{"formula": "BaZnOSe", "sg": "Pm", "case": "-3% biaxial strain in the (001) plane", "xc": "GGA-PBE", "longest Zn bond length in the first coordination shell [angstrom]": 2.054, "lattice strain perpendicular to the (001) planes [%]": 3.162}
{"formula": "monoclinic ZnSiO3", "sg": "No. 12", "case": "-0.75% strain applied along the [010] axis", "xc": "GGA-PBEsol", "longest Zn bond length in the first coordination shell [angstrom]": 2.002, "mean transverse strain ε_trans [%]": 0.157}